First-principles data

* Ta_2 cluster on the clean TaC(100) surface, lowest total energy among the structures sampled, no cluster-surface reaction: r2SCAN+rVV10 (remark: this method missed its lab check; the intact adatom is only metastable) per-atom dissociation energy of the supported cluster into isolated adatoms 0.93 eV, E_(N−1) + E1 − EN (adsorbed clusters and isolated adatom) 1.87 eV